DFT results

LAK on r²SCAN geometries run on InGaZnO4 (amorphous, low density, 5.24 g/cm³), O atom (bonded to 1 In, 1 Ga and 1 Zn; 2.49 Å from the defect) at an O vacancy (charge 0; the missing O was bonded to 1 In, 1 Ga and 1 Zn; nearest metals Zn at 1.7 Å, In at 1.7 Å, Ga at 2.8 Å, In at 3.1 Å and Ga at 3.3 Å) (remark: such values missed their lab check; a learned potential made the glass) finished: C_Q(¹⁷O) = 3.14 MHz
LAK on r²SCAN geometries run on amorphous multicomponent oxide with In, Ga and Zn cations in a mole ratio of 1:3:2, O atom (bonded to 2 In and 2 Zn; 3.54 Å from the defect) at interstitial H (charge -1; as a hydroxyl; nearest metals Zn at 2.6 Å, In at 2.6 Å, In at 2.7 Å, Ga at 3.0 Å and Ga at 3.1 Å) (remark: such values missed their lab check; a learned potential made the glass; metals trap two of the electrons, and in HSE06 such forms are almost never as stable as charge +1) finished: C_Q(¹⁷O) = 2.49 MHz
HSE06 on r²SCAN geometries run on amorphous In-Ga-Zn oxide (In:Ga:Zn = 2:1:1), O atom (bonded to 1 In, 2 Ga and 1 Zn; 3.34 Å from the defect) at interstitial H (charge -1; as H on metal; nearest metals Ga at 1.7 Å, Ga at 1.7 Å, Ga at 2.8 Å, Ga at 3.1 Å and Zn at 3.3 Å) (remark: such values missed their lab check; a learned potential made the glass; usually not the lowest form at this charge) finished: C_Q(¹⁷O) = 3.03 MHz
DFT (r2SCAN) run on amorphous In-Ga mixed oxide with a molar In-to-Ga ratio of 2:1, O atom (bonded to 3 In and 1 Ga; 2.72 Å from the defect) at an O vacancy holding two H (charge 0; as two H on metals; the missing O was bonded to 4 In; nearest metals In at 2.1 Å, In at 2.2 Å, In at 2.6 Å, In at 2.6 Å and In at 3.5 Å) (remark: such values missed their lab check; a learned potential made the glass) finished: C_Q(¹⁷O) = -2.02 MHz, η_Q = 0.79
DFT (r2SCAN) run on amorphous Ga-Zn mixed oxide with a molar Ga-to-Zn ratio of 1:1, O atom (bonded to 2 Ga and 1 Zn; 2.74 Å from the defect) at an O vacancy (charge 0; the missing O was bonded to 2 Ga and 2 Zn; nearest metals Zn at 1.7 Å, Ga at 1.8 Å, Ga at 1.8 Å, Zn at 2.6 Å and Zn at 3.1 Å) (remark: such values missed their lab check; a learned potential made the glass; the sign means little, as η is near 1) finished: C_Q(¹⁷O) = -4.31 MHz, η_Q = 0.94
DFT (r2SCAN) run on amorphous multicomponent oxide with In, Ga and Zn cations in a mole ratio of 1:1:4, O atom (bonded to 1 Ga and 2 Zn at 1.79 to 1.96 Å), quenched structure 3, no defects (remark: such values missed their lab check; a learned potential made the glass) finished: C_Q(¹⁷O) = 4.30 MHz, η_Q = 0.56
HSE06 on r²SCAN geometries run on amorphous multicomponent oxide with In, Ga and Zn cations in a mole ratio of 3:1:2, O atom (bonded to 3 In and 1 Ga; 3.84 Å from the defect) at interstitial H (charge -1; as H on metal; nearest metals Ga at 1.7 Å, In at 1.9 Å, Zn at 2.2 Å, Ga at 3.0 Å and In at 3.4 Å) (remark: such values missed their lab check; a learned potential made the glass; the structure isn't a minimum in HSE06; usually not the lowest form at this charge) finished: C_Q(¹⁷O) = -2.31 MHz
LAK on r²SCAN geometries run on amorphous In-Ga-Zn oxide (In:Ga:Zn = 3:1:1), O atom (bonded to 2 In, 1 Ga and 1 Zn; 3.62 Å from the defect) at interstitial H (charge +1; as a hydroxyl; nearest metals In at 2.4 Å, In at 2.8 Å, Zn at 2.8 Å, In at 2.8 Å and In at 2.9 Å) (remark: such values missed their lab check; a learned potential made the glass; the sign means little, as η is near 1) finished: C_Q(¹⁷O) = -1.15 MHz
DFT (r2SCAN) run on amorphous Ga2O3, O atom (bonded to 3 Ga at 1.81 to 2.02 Å), defect-free, quenched sample 2 (remark: such values missed their lab check; a learned potential made the glass) finished: C_Q(¹⁷O) = 4.61 MHz, η_Q = 0.66
LAK on r²SCAN geometries run on amorphous In-Ga oxide (In:Ga = 1:1), O atom (bonded to 2 In and 1 Ga; 3.00 Å from the defect) at interstitial H (charge -1; as a hydroxyl; nearest metals Ga at 2.5 Å, Ga at 2.5 Å, Ga at 2.5 Å, In at 2.5 Å and Ga at 3.1 Å) (remark: such values missed their lab check; a learned potential made the glass; metals trap two of the electrons, and in HSE06 such forms are almost never as stable as charge +1; includes a lasting rearrangement of the glass) finished: C_Q(¹⁷O) = 3.97 MHz
DFT (r2SCAN) run on amorphous multicomponent oxide with In, Ga and Zn cations in a mole ratio of 1:2:1, O atom (bonded to 3 Ga; 2.48 Å from the defect) at interstitial H (charge -1; as H on metal; nearest metals Ga at 1.5 Å, Ga at 2.7 Å, In at 2.8 Å, Ga at 3.0 Å and Ga at 3.0 Å) (remark: such values missed their lab check; a learned potential made the glass; usually not the lowest form at this charge; includes a lasting rearrangement of the glass) finished: C_Q(¹⁷O) = 6.57 MHz, η_Q = 0.30
DFT (r2SCAN) run on amorphous In-Ga mixed oxide with a molar In-to-Ga ratio of 3:1, O atom (bonded to 3 In; 2.40 Å from the defect) at interstitial H (charge -1; as a hydroxyl; nearest metals In at 2.6 Å, Ga at 2.6 Å, In at 2.8 Å, In at 2.8 Å and In at 3.1 Å) (remark: such values missed their lab check; a learned potential made the glass; it may ionize in a larger cell; metals trap two of the electrons, and in HSE06 such forms are almost never as stable as charge +1; includes a lasting rearrangement of the glass) finished: C_Q(¹⁷O) = 4.42 MHz, η_Q = 0.49
DFT (r2SCAN) run on amorphous multicomponent oxide with In, Ga and Zn cations in a mole ratio of 2:2:1, O atom (bonded to 1 In and 2 Ga at 1.84 to 2.03 Å), quenched structure 1, no defects (remark: such values missed their lab check; a learned potential made the glass) finished: C_Q(¹⁷O) = 5.02 MHz, η_Q = 0.30
LAK on r²SCAN geometries run on amorphous Ga-Zn mixed oxide with a molar Ga-to-Zn ratio of 2:1, O atom (bonded to 3 Ga at 1.84 to 1.92 Å), quenched structure 1, no defects (remark: such values missed their lab check; a learned potential made the glass) finished: C_Q(¹⁷O) = 5.49 MHz
LAK on r²SCAN geometries run on amorphous multicomponent oxide with In, Ga and Zn cations in a mole ratio of 1:1:2, O atom (bonded to 2 In and 1 Ga at 1.86 to 2.09 Å), quenched structure 3, no defects (remark: such values missed their lab check; a learned potential made the glass) finished: C_Q(¹⁷O) = 4.88 MHz
LAK on r²SCAN geometries run on amorphous In-Zn mixed oxide with a molar In-to-Zn ratio of 1:1, O atom (bonded to 2 In and 2 Zn; 3.23 Å from the defect) at an O vacancy (charge 0; the missing O was bonded to 3 In and 1 Zn; nearest metals Zn at 1.8 Å, In at 2.0 Å, In at 2.5 Å, In at 2.7 Å and Zn at 2.8 Å) (remark: such values missed their lab check; a learned potential made the glass) finished: C_Q(¹⁷O) = -2.05 MHz
HSE06 on r²SCAN geometries run on amorphous multicomponent oxide with In, Ga and Zn cations in a mole ratio of 5:1:6, O atom (bonded to 1 In, 1 Ga and 2 Zn; 2.68 Å from the defect) at an O vacancy holding two H (charge 0; as two H on metals; the missing O was bonded to 1 In, 1 Ga and 1 Zn; nearest metals Zn at 1.9 Å, Ga at 1.9 Å, In at 2.3 Å, Zn at 3.4 Å and Zn at 3.5 Å) (remark: such values missed their lab check; a learned potential made the glass) finished: C_Q(¹⁷O) = 2.89 MHz